one-shot HSE06 on r2SCAN+rVV10 orbitals and geometries gives a freestanding (001)-oriented HfO₂ thin film 6 cation layers thick, cut from the ferroelectric orthorhombic Pca2_1 phase (polar axis c, 1×2 cell, with 2 × (OH⁻ added on the positive face and H⁺ added on the negative face), doped with 1 Al for Hf and 1 F for O per 52 Å² cell, dopants in the outermost cation layer at the polarization's negative face) (remark: not checked against measurements; sensitive to the arrangement of H; the k-mesh can miss a band edge) an ionization energy at the positive polar face of 7.44 eV, an ionization energy of the negative polar surface of 7.43 eV, a χ (P⁺ surface) of 1.98 eV, an electron affinity (negative polarization face) of 1.97 eV and a calculated electronic band gap (counting any surface states) of 5.46 eV. r2SCAN meta-GGA gives Ru migration by the interstitial mechanism in Mo2N (I41/amd) (remark: not checked against measurements; the host's order may not be its lowest; the perfect host can distort, which makes this less sure; a lower, rearranged form of the interstitial may be missing; a lower, disordered structure isn't counted) a migration barrier in all three dimensions of 1.29 eV and a solution energy at the highest saddle point, relative to bulk Ru of 6.33 eV. r2SCAN meta-GGA predicts that H migration by the interstitial mechanism in diamond cubic Si (Fd-3m) (path: the lowest for long-range travel, charge -1) has an E_mig of 0.40 eV. DFT (PBEsol) predicts that rutile osmium dioxide (relaxed using the r2SCAN functional) has a resistivity–mean free path product for transport along a, constant-λ approximation of 14.8 ×10⁻¹⁶ Ω m², a c-axis ρ₀λ figure of merit in the constant-mean-free-path approximation of 16.1 ×10⁻¹⁶ Ω m² and a resistivity scaling figure of merit ρλ (constant-λ approximation, from orientation-averaged σ) of 15.2 ×10⁻¹⁶ Ω m². PBEsol + dilute-defect thermodynamics gives Pt2Si (I4/mmm) (0.2 at.% excess Pt) (remark: the same calculation in r2SCAN missed its lab check on diffusion in compounds; a lower path may exist) a Q_eff(V_Si, ⟂ c, 300 °C) = E_f + Em of 3.09 eV, an effective activation energy for diffusion in the basal plane via the Pt antisite-vacancy pair at 300 °C (formation + migration) of 3.42 eV and an effective activation energy for diffusion in the basal plane via the Si antisite-vacancy pair at 300 °C (formation + migration) of 7.12 eV. r2SCAN meta-GGA gives the Σ59 (7-13)[11-2] symmetric tilt grain boundary in rock-salt ZrN (remark: not checked against measurements) an EGB of 2.276 J m⁻² and an excess volume per area, ΔV/A of 0.70 Å. PBEsol on HSE06 geometries predicts that a Si_{Hf} center in baddeleyite-type hafnia (+1 charge state, S = 1/2, symmetry close to C1) has a combined contribution of all hafnium atoms to the net spin magnetisation of -0.01 electrons, a combined contribution of all oxygen atoms to the net spin magnetisation of 1.01 electrons and a combined contribution of all silicon atoms to the net spin magnetisation of -0.01 electrons. PBE0-D3(BJ)//ωB97X-D3(BJ) gives gaseous Co(SiCl3)(CO)4 (name: tetracarbonyl(trichlorosilyl)cobalt) (remark: not checked against measurements; the double hybrid and the other functionals disagree) a vertical ionization energy of 8.96 eV, an adiabatic ionisation energy of 8.17 eV, an electron affinity (vertical) of 0.81 eV, an adiabatic electron affinity (AEA) of 1.64 eV and a VDE of the anion of 2.74 eV. RPBE//r2SCAN+rVV10 gives an inhibitor layer of HCOOH (bound by HCOOH → CHO2* + ½ H2) on bare W(110) (1.48 nm² cell) (remark: r2SCAN+rVV10 missed its lab check on layers' densities and losses; its electronic state is in doubt; the full layer is bonded otherwise than a lone molecule) a saturation coverage, until sites run out or further molecules gain over 1.8 eV less than the first of 7.4 molecules per nm². r2SCAN+rVV10 gives wurtzite Zn0.67Mg0.33O with S on 4.17% of the anion sites (stress-free, one quasi-random Zn32Mg16O46S2 cell) a mean atomic charge of Zn from Bader analysis of 1.26 e, a mean atomic charge of Mg from Bader analysis of 1.74 e, a mean atomic charge of O from Bader analysis of -1.43 e and a mean atomic charge of S from Bader analysis of -1.02 e. PBE0-D3(BJ)/SMD//B3LYP-D4 with 12 explicit outer waters predicts that the dissociation of [Ti(H₃SiO₄)(OH)₃(H₂O)₂] into [TiO(H₃SiO₄)(OH)₂]⁻, H⁺ and 2 H₂O in water (ligand, in any protonation state: silicate) (remark: the same calculation in ωB97M-V/SMD missed its lab check; the method's mean absolute error on like measurements is 2.2 log units) has a −log Ka at 25 °C of 1.3. r2SCAN on HSE06 geometries gives the N_{O}–Hᵢ complex in beta-gallium(III) oxide (charge +1, spin 1/2, on the O site with 3 Ga at a mean 1.87 Å, about C1 symmetry, nucleus: Ga with 3 O at 1.80 to 1.94 Å and 1 N at 1.87 Å, 1.87 Å from the atom with the most spin) (remark: this charge is never the stable one) a CQ(⁶⁹Ga) of 42.0 MHz and an integrated spin magnetization in the atom's Voronoi volume of -0.003 electrons. DFT-LDA gives Ruddlesden-Popper Sr3Ti2O7 ((001) film at -0.5% biaxial strain, space group I4/mmm, the ideal Ruddlesden-Popper cell's axes a ≤ b) (remark: not checked against measurements) an a of 3.830 Å, a lattice constant b of 3.830 Å, a c-axis lattice constant of 20.096 Å, a V_cell/Z of 147.43 Å³ and an average bond angle at the anions bridging octahedra of 178.5 deg. r2SCAN meta-GGA predicts that P21/c ZrO₂ with 3.12% of the cations replaced by In and 3.12% by Ta (stress-free, Zr₃₀InTaO₆₄ SQS supercell, one configuration) (remark: not checked against measurements) has an energy relative to the polar orthorhombic Pca2_1 phase of -47.8 meV per formula unit. r2SCAN on HSE06 geometries gives the C_{O}–Va_{O} complex in α-aluminum oxide (#167) (charge +1, spin 1/2, about C1 symmetry, nucleus: C with 4 Al at 1.87 to 2.08 Å, part of the defect and with the most spin) (remark: in a test radical the isotropic part was over 25% off the all-electron value) an A_iso(¹³C) of 95.5 MHz and a ¹³C anisotropic hyperfine parameter b (A∥ = a + 2b) of 67.0 MHz. HSE06 on r2SCAN geometries predicts that an O atom (bonded to 3 In and 1 Zn; 3.03 Å from the defect) at an O vacancy holding one H (charge +1; as H on metal; the missing O was bonded to 3 In and 1 Zn; nearest metals In at 1.9 Å, Zn at 2.0 Å, In at 2.5 Å, In at 3.1 Å and Zn at 3.5 Å) in amorphous In-Ga-Zn oxide (In:Ga:Zn = 4:2:3) (remark: such values missed their lab check; a learned potential made the glass) has an electric quadrupole coupling constant C_Q of the O-17 nucleus of -3.69 MHz.